Calculated properties

Hf₃FeRh₂ in P4/mmm, tetragonal | PBEsol | heat of formation: -0.66 eV per atom
CuHg₂AlTe₃Se in Pc, monoclinic | LDA (remark: doubtful: it includes the strain energy of another functional's geometry) | heat of formation: -0.23 eV per atom
Pb5GeSe6 in P-62m | PET-OMat-S (machine-learned potential) | heat of formation: -0.41 eV per atom
Sr₃Pd₂Al₉ in Immm, orthorhombic | r²SCAN+D3(BJ)-ATM+SOC | heat of formation: -0.43 eV per atom
Hf5Nb3In4 in Cm | optB86b-vdW (remark: doubtful: it includes the strain energy of another functional's geometry) | heat of formation: -0.09 eV per atom
Sr₂Pd₃P₃ in Immm, orthorhombic | optPBE-vdW | heat of formation: -0.92 eV per atom
Pd2Ag7 in P-62m | r2SCAN | heat of formation: -0.02 eV per atom
ordered PtTeSe₁.₅S₂.₅ in P1, triclinic | rVV10 | heat of formation: -0.16 eV per atom
YRhPO in P4/nmm | MACE-MPA-0 (machine-learned potential) | heat of formation: -2.11 eV per atom
Ta2NbWC4 in P4mm | r²SCAN+SOC (remark: doubtful: it includes the strain energy of another functional's geometry) | heat of formation: -0.47 eV per atom
In₄Bi₃Sb in I4mm, tetragonal | HSE06 (remark: doubtful: it includes the strain energy of another functional's geometry) | heat of formation: -0.01 eV per atom
ordered Hf₀.₅Zr₀.₅STe in Cm, monoclinic | r²SCAN-L (remark: doubtful: it includes the strain energy of another functional's geometry) | heat of formation: -1.38 eV per atom